Relaxed structures from a DFT study of the etch step HF(g) → F (on 2 Ni) + H (on 2 Ni) (HF breaking its H-F bond) on bare Ni(100)

They can include metastable forms and reference structures, such as a clean host or a free molecule. Learned potentials proposed many of the starting structures, and made any amorphous part.

A slab (Ni64, net moment 48.8 μB), relaxed in r2SCAN+rVV10 with the first 32 atoms held:
64
Lattice="9.8011 0 0 0 9.8011 0 0 0 20" pbc="T T F"
Ni 1.225 1.225 6
Ni 3.675 1.225 6
Ni 6.126 1.225 6
Ni 8.576 1.225 6
Ni 1.225 3.675 6
Ni 3.675 3.675 6
Ni 6.126 3.675 6
Ni 8.576 3.675 6
Ni 1.225 6.126 6
Ni 3.675 6.126 6
Ni 6.126 6.126 6
Ni 8.576 6.126 6
Ni 1.225 8.576 6
Ni 3.675 8.576 6
Ni 6.126 8.576 6
Ni 8.576 8.576 6
Ni 0 0 7.733
Ni 2.45 0 7.733
Ni 4.901 0 7.733
Ni 7.351 0 7.733
Ni 0 2.45 7.733
Ni 2.45 2.45 7.733
Ni 4.901 2.45 7.733
Ni 7.351 2.45 7.733
Ni 0 4.901 7.733
Ni 2.45 4.901 7.733
Ni 4.901 4.901 7.733
Ni 7.351 4.901 7.733
Ni 0 7.351 7.733
Ni 2.45 7.351 7.733
Ni 4.901 7.351 7.733
Ni 7.351 7.351 7.733
Ni 1.226 1.225 9.498
Ni 3.676 1.225 9.501
Ni 6.125 1.225 9.501
Ni 8.575 1.225 9.498
Ni 1.226 3.675 9.496
Ni 3.676 3.675 9.499
Ni 6.125 3.675 9.499
Ni 8.576 3.675 9.496
Ni 1.226 6.126 9.497
Ni 3.676 6.126 9.5
Ni 6.125 6.126 9.5
Ni 8.576 6.126 9.497
Ni 1.226 8.576 9.498
Ni 3.676 8.576 9.501
Ni 6.125 8.576 9.501
Ni 8.575 8.576 9.498
Ni 0 0 11.168
Ni 2.449 0 11.17
Ni 4.9 0 11.171
Ni 7.352 0 11.17
Ni 0 2.451 11.168
Ni 2.449 2.451 11.168
Ni 4.9 2.451 11.17
Ni 7.352 2.451 11.168
Ni 0 4.9 11.167
Ni 2.449 4.9 11.168
Ni 4.9 4.9 11.169
Ni 7.352 4.9 11.168
Ni 0 7.351 11.168
Ni 2.449 7.35 11.169
Ni 4.901 7.351 11.171
Ni 7.352 7.351 11.169

A slab (FHNi64, net moment 48.8 μB), relaxed in r2SCAN+rVV10 with the first 32 atoms held:
66
Lattice="9.8011 0 0 0 9.8011 0 0 0 20" pbc="T T F"
Ni 1.225 1.225 6
Ni 3.675 1.225 6
Ni 6.126 1.225 6
Ni 8.576 1.225 6
Ni 1.225 3.675 6
Ni 3.675 3.675 6
Ni 6.126 3.675 6
Ni 8.576 3.675 6
Ni 1.225 6.126 6
Ni 3.675 6.126 6
Ni 6.126 6.126 6
Ni 8.576 6.126 6
Ni 1.225 8.576 6
Ni 3.675 8.576 6
Ni 6.126 8.576 6
Ni 8.576 8.576 6
Ni 0 0 7.733
Ni 2.45 0 7.733
Ni 4.901 0 7.733
Ni 7.351 0 7.733
Ni 0 2.45 7.733
Ni 2.45 2.45 7.733
Ni 4.901 2.45 7.733
Ni 7.351 2.45 7.733
Ni 0 4.901 7.733
Ni 2.45 4.901 7.733
Ni 4.901 4.901 7.733
Ni 7.351 4.901 7.733
Ni 0 7.351 7.733
Ni 2.45 7.351 7.733
Ni 4.901 7.351 7.733
Ni 7.351 7.351 7.733
Ni 1.224 1.231 9.495
Ni 3.674 1.224 9.499
Ni 6.129 1.221 9.491
Ni 8.576 1.225 9.498
Ni 1.223 3.674 9.488
Ni 3.674 3.676 9.495
Ni 6.133 3.671 9.484
Ni 8.582 3.675 9.495
Ni 1.227 6.125 9.495
Ni 3.684 6.134 9.523
Ni 6.12 6.128 9.509
Ni 8.576 6.124 9.498
Ni 1.221 8.584 9.484
Ni 3.678 8.57 9.51
Ni 6.111 8.56 9.517
Ni 8.572 8.579 9.492
Ni 2.446 0.002 11.162
Ni 4.902 0.017 11.163
Ni 4.904 2.445 11.164
Ni 0.001 2.452 11.167
Ni 2.449 2.459 11.168
Ni 7.349 2.451 11.166
Ni 0.007 4.899 11.169
Ni 2.457 4.909 11.17
Ni 4.906 4.865 11.152
Ni 7.354 4.897 11.162
Ni 2.413 7.357 11.152
Ni 7.369 7.352 11.163
Ni 9.797 7.353 11.165
Ni 0 9.799 11.165
Ni 7.349 9.8 11.165
Ni 4.935 7.38 11.297
H 3.702 6.217 13.02
F 4.347 6.838 13.352

A slab (FHNi64, net moment 48.8 μB), relaxed in r2SCAN+rVV10 with the first 32 atoms held:
66
Lattice="9.8011 0 0 0 9.8011 0 0 0 20" pbc="T T F"
Ni 1.225 1.225 6
Ni 3.675 1.225 6
Ni 6.126 1.225 6
Ni 8.576 1.225 6
Ni 1.225 3.675 6
Ni 3.675 3.675 6
Ni 6.126 3.675 6
Ni 8.576 3.675 6
Ni 1.225 6.126 6
Ni 3.675 6.126 6
Ni 6.126 6.126 6
Ni 8.576 6.126 6
Ni 1.225 8.576 6
Ni 3.675 8.576 6
Ni 6.126 8.576 6
Ni 8.576 8.576 6
Ni 0 0 7.733
Ni 2.45 0 7.733
Ni 4.901 0 7.733
Ni 7.351 0 7.733
Ni 0 2.45 7.733
Ni 2.45 2.45 7.733
Ni 4.901 2.45 7.733
Ni 7.351 2.45 7.733
Ni 0 4.901 7.733
Ni 2.45 4.901 7.733
Ni 4.901 4.901 7.733
Ni 7.351 4.901 7.733
Ni 0 7.351 7.733
Ni 2.45 7.351 7.733
Ni 4.901 7.351 7.733
Ni 7.351 7.351 7.733
Ni 1.224 1.22 9.499
Ni 3.673 1.226 9.496
Ni 6.129 1.229 9.492
Ni 8.577 1.225 9.5
Ni 1.221 3.668 9.483
Ni 3.679 3.683 9.504
Ni 6.113 3.691 9.514
Ni 8.573 3.673 9.489
Ni 1.225 6.127 9.499
Ni 3.684 6.118 9.522
Ni 6.121 6.122 9.514
Ni 8.575 6.127 9.501
Ni 1.223 8.578 9.489
Ni 3.674 8.574 9.49
Ni 6.133 8.578 9.482
Ni 8.582 8.577 9.492
Ni 4.902 0.005 11.161
Ni 4.901 2.433 11.161
Ni 0.001 2.454 11.166
Ni 2.449 2.451 11.162
Ni 7.35 2.452 11.165
Ni 2.42 4.897 11.15
Ni 7.37 4.898 11.164
Ni 9.798 4.896 11.165
Ni 2.457 7.344 11.169
Ni 0.006 7.353 11.169
Ni 4.903 7.392 11.153
Ni 7.353 7.357 11.162
Ni 0.001 9.8 11.168
Ni 2.451 9.794 11.168
Ni 7.348 9.8 11.165
Ni 4.925 4.865 11.296
H 3.751 6.017 13.065
F 4.452 5.444 13.36
